Ca3PBrCl2 (space group P4/mmm); revTPSS; heat of formation -2.02 eV/atom
C12H4Cl4S4 (space group P21/c), at 1 GPa; rVV10 (remark: doubtful); m_e* 5.34 mₑ
CrWN2 (space group Pmm2), +1.6% biaxial strain in the (001) plane; MACE-MPA-0 (machine-learned potential); V/N 9.3 A^3/atom
Cu9In2Ge (space group I4/mmm), I4/mmm order with 67% unlike pairs; PET-OMat-S (machine-learned potential); V/N 13.8 A^3/atom
VMnCoNi (space group Pmmm); r2SCAN (remark: doubtful: it relaxed to a cell whose proportions differ from the given one's by over 8%); bulk modulus B 155 GPa
Nb5Ru (space group P4/mmm); SCAN (remark: doubtful: it includes the strain energy of another functional's geometry); heat of formation -0.15 eV/atom
Ta5Fe (space group Cmmm), spins alternating (001) planes; PBEsol; V/N 16.4 A^3/atom
CoNiGe2 (space group P21/m); TM (remark: doubtful: it includes the strain energy of another functional's geometry); heat of formation -0.26 eV/atom
CaFe2Si2 (space group I4/mmm), -2% uniaxial strain along [001]; PBEsol+DMFT; computed E_g 0.00 eV
Y3VO6 (space group R3); r2SCAN+D3(BJ)-ATM; total magnetic moment per atom 0.20 μB/atom
CaY2O4 (space group Fd-3m); AM05; Poisson's ratio (Voigt–Reuss–Hill average) 0.318; longitudinal sound speed in the polycrystalline material 6.414 km s⁻¹; v_t (polycrystal) 3.313 km s⁻¹; Debye temperature (elastic) 440.9 K
Ti2PtAl3 (space group P63/mmc), +2% biaxial strain in the (0001) plane; r2SCAN; electronic density of states near the Fermi level (within about 0.4 eV) 0.470 states/eV per atom; spin polarisation in the vicinity of the Fermi level -14.61 %; maximum local spin moment 1.065 μB
CaCd (space group Pnma); HSE06 (remark: doubtful: it includes the strain energy of another functional's geometry); heat of formation -0.29 eV/atom
YIrH6 (space group R-3m); PBEsol; harmonic mean of the directional hole effective masses 0.267 mₑ
HfZrGe2As2 (space group P4mm); PBEsol; electronic density of states near the Fermi level (within about 0.2 eV) 0.341 states/eV per atom
Ga4Se3S2 (space group C2/m); PET-OMat-S (machine-learned potential) (remark: without LO-TO splitting); highest-frequency Γ mode without LO–TO splitting 281 cm-1
KMnCl3 (space group Pm-3m), at 4 GPa; HSE06; computed E_g 5.55 eV
C26H26I2N2S3 (space group P-1); rVV10; m_e* 1.70 mₑ
Co6Mg3Al2Si (space group Immm), at 1.5 GPa; AM05; electronic density of states near the Fermi level (within about 0.4 eV) 0.679 states/eV per atom
Mg2PdAl (space group P4/mmm), -2.4% uniaxial strain along [100]; r2SCAN; electronic density of states near the Fermi level (within about 0.2 eV) 0.319 states/eV per atom; average Fermi velocity 9.538 10⁵ m/s; total energy per atom referenced to zero strain 0.927 meV atom⁻¹; uniaxial stress (tension positive) -0.624 GPa
BaSrRu2O6 (space group Imm2), +1.5% uniaxial strain along [001], other dimensions held; HSE06; total magnetic moment per atom 0.40 μB/atom
ZrNb2MoS8 (space group Imm2); rev-vdW-DF2; heat of formation -1.19 eV/atom
SrSbVO5 (space group P-1), -2% biaxial strain in the (100) plane; r2SCAN; harmonic mean of the directional hole effective masses 1.460 mₑ; total energy per atom referenced to zero strain 2.953 meV atom⁻¹; average in-plane stress (tensile positive) -1.277 GPa
TaW7 (space group C2/m); TM; electronic density of states near the Fermi level (within about 0.2 eV) 0.361 states/eV per atom